Crystal  System  Method  Remark  Mean static electronic polarizability volume α′ [Å³]
gaseous Ga(NMe2)2  name: bis(dimethylamido)gallium  ωB97M-V without VV10//ωB97X-D3(BJ)  not checked against measurements  16.3
gaseous SeF6  name: selenium hexafluoride  ωB97M-V without VV10//ωB97X-D3(BJ)  not checked against measurements  5.31
gaseous SeMe(vinyl)  name: methyl(vinyl)selenium  ωB97M-V without VV10//ωB97X-D3(BJ)  not checked against measurements  10.1
gaseous BrF5  name: bromine pentafluoride  ωB97M-V without VV10//ωB97X-D3(BJ)  not checked against measurements  5.83
gaseous Rh(O2CH)3  name: tris(formato)rhodium  ωB97M-V without VV10//ωB97X-D3(BJ)  not checked against measurements  12.9
gaseous BiBr  name: bismuth monobromide  ωB97M-V without VV10//ωB97X-D3(BJ)  not checked against measurements  10.4
gaseous Al(SiH3)Cl  name: chloro(silyl)aluminium  ωB97M-V without VV10//ωB97X-D3(BJ)  not checked against measurements  12.8
gaseous RhBr(CO)3  name: bromotricarbonylrhodium  ωB97M-V without VV10//ωB97X-D3(BJ)  not checked against measurements  15.1
gaseous NbO(OH)3  name: trihydroxooxoniobium  ωB97M-V without VV10//ωB97X-D3(BJ)  not checked against measurements  8.06
gaseous TaO2F  name: fluorodioxotantalum  ωB97M-V without VV10//ωB97X-D3(BJ)  not checked against measurements  5.99
gaseous Zr(NHMe)(OMe)3  name: trimethoxo(methylamido)zirconium  ωB97M-V without VV10//ωB97X-D3(BJ)  not checked against measurements  17.7
gaseous Rh(NH2)3  name: triamidorhodium  ωB97M-V without VV10//ωB97X-D3(BJ)  not checked against measurements  10.7
gaseous ReS2  name: rhenium disulfide  ωB97M-V without VV10//ωB97X-D3(BJ)  not checked against measurements  13.2
gaseous Ga(NEt2)2  name: bis(diethylamido)gallium  ωB97M-V without VV10//ωB97X-D3(BJ)  not checked against measurements  23.5
gaseous RuO2(OH)2  name: dihydroxodioxoruthenium  ωB97M-V without VV10//ωB97X-D3(BJ)  not checked against measurements  7.94
gaseous SiHClI  name: chloroiodosilyl radical  ωB97M-V without VV10//ωB97X-D3(BJ)  not checked against measurements  11.8
gaseous InCl2(dmp)  name: dichloro(3-dimethylaminopropyl)indium  ωB97M-V without VV10//ωB97X-D3(BJ)  not checked against measurements  19.4
gaseous Fe(PF3)  name: (trifluorophosphine)iron  ωB97M-V without VV10//ωB97X-D3(BJ)  not checked against measurements; a ground state's spin is unsure  13.3
gaseous Hf(OMe)4(NCMe)  name: (acetonitrile)tetramethoxohafnium  ωB97M-V without VV10//ωB97X-D3(BJ)  not checked against measurements  21.2
gaseous SiH3(hmds)  name: (bis(trimethylsilyl)amino)silane  ωB97M-V without VV10//ωB97X-D3(BJ)  not checked against measurements  23.0
gaseous Mo(Me-amd)  name: (N,N'-dimethylacetamidinato)molybdenum  ωB97M-V without VV10//ωB97X-D3(BJ)  not checked against measurements  21.9
gaseous Si(SiH3)F2  name: difluoro(silyl)silicon  ωB97M-V without VV10//ωB97X-D3(BJ)  not checked against measurements  9.07
gaseous Cu(NH2)2  name: diamidocopper  ωB97M-V without VV10//ωB97X-D3(BJ)  not checked against measurements  10.6
gaseous SiHClBrI  name: bromochloroiodosilane  ωB97M-V without VV10//ωB97X-D3(BJ)  not checked against measurements  14.1
gaseous ScH3  name: scandium trihydride  ωB97M-V without VV10//ωB97X-D3(BJ)  not checked against measurements  6.77
gaseous RhBr2  name: rhodium dibromide  ωB97M-V without VV10//ωB97X-D3(BJ)  not checked against measurements  13.1
gaseous InF2(OH)  name: difluoro(hydroxo)indium  ωB97M-V without VV10//ωB97X-D3(BJ)  not checked against measurements  5.30
gaseous S(OH)  name: hydroxosulfur  ωB97M-V without VV10//ωB97X-D3(BJ)  not checked against measurements  4.05
gaseous BMe(OEt)  name: ethoxo(methyl)boron  ωB97M-V without VV10//ωB97X-D3(BJ)  not checked against measurements  9.65
gaseous MoCl(CO)  name: carbonylchloromolybdenum  ωB97M-V without VV10//ωB97X-D3(BJ)  not checked against measurements  11.8
gaseous VO(OiPr)2  name: diisopropoxooxovanadium  ωB97M-V without VV10//ωB97X-D3(BJ)  not checked against measurements  18.1
gaseous AlH3(PMe3)  name: trihydrido(trimethylphosphine)aluminium  ωB97M-V without VV10//ωB97X-D3(BJ)  not checked against measurements  14.9